Simulation summary

According to HSE06, Li₂Sn₂S₃ (space group C2/m) has a calculated smallest direct band-gap energy E_g,dir of 1.05 eV.